Computed values

Crystal, Space group, Case, Theory, Result
La3GdCd12, "P-6m2, hexagonal", -, DFT-PBEsol, electronic DOS in a window of about ±0.4 eV centered on the Fermi energy 0.828 states/eV per atom; spin polarization ratio near the Fermi energy -20.15 %; largest normal-mode wavenumber at the simulation cell's Brillouin-zone center 145.4 cm-1; largest atomic spin magnetic moment 7.102 μ_B; alloy formation enthalpy from the P63/mmc parent compounds GdCd3 and LaCd3 5.115 meV atom⁻¹
ZrV2Mn, "Immm, orthorhombic", -, hybrid DFT (HSE06), electronic DOS in a window of about ±0.4 eV centered on the Fermi energy 0.674 states/eV per atom
Co2AgCu, I4/mmm, -, r²SCAN+rVV10, electronic DOS in a window of about ±0.4 eV centered on the Fermi energy 0.565 states/eV per atom; spin polarization ratio near the Fermi energy -52.60 %; largest atomic spin magnetic moment 2.019 μ_B
TiSn3NbS10, P3m1, -, SOGGA, electronic DOS in a window of about ±0.4 eV centered on the Fermi energy 0.232 states/eV per atom
TaSn2, "P3_212, trigonal", "lead-for-tin substitution, sublattice concentration 1/18", BEEF-vdW, electronic DOS in a window of about ±0.4 eV centered on the Fermi energy 0.437 states/eV per atom
Mg4CuGa, "C2/c, monoclinic", -, DFT-PBEsol, electronic DOS in a window of about ±0.4 eV centered on the Fermi energy 0.393 states/eV per atom
Fe2Pd8Pt, "C2/m, monoclinic", -, AM05, electronic DOS in a window of about ±0.4 eV centered on the Fermi energy 0.974 states/eV per atom; spin polarization ratio near the Fermi energy -27.98 %; largest atomic spin magnetic moment 3.229 μ_B
G-phase MnAl12, -, "palladium-for-aluminum substitution, sublattice concentration 1/24", hybrid DFT (HSE06), electronic DOS in a window of about ±0.4 eV centered on the Fermi energy 0.292 states/eV per atom